Simulation summary

1. gas-phase reaction Cu(acac)(PF3) → Cu(acac) + PF3, acac: acetylacetonato: a collision-limit estimate on CCSD(T)//PBE0-D3(BJ) (remark: not checked against measurements) log10 of an upper bound on the high-pressure rate constant in s⁻¹ at 200 °C 2.5, log10 of an upper bound on the high-pressure rate constant in s⁻¹ at 300 °C 5.1, log10 of an upper bound on the high-pressure rate constant in s⁻¹ at 400 °C 7.0
2. gas-phase reaction AsMe2F → AsMe2 + F: a collision-limit estimate on CCSD(T)//PBE0-D3(BJ) (remark: not checked against measurements) log10 of an upper bound on the high-pressure rate constant in s⁻¹ at 200 °C -32.2, log10 of an upper bound on the high-pressure rate constant in s⁻¹ at 300 °C -23.6, log10 of an upper bound on the high-pressure rate constant in s⁻¹ at 400 °C -17.6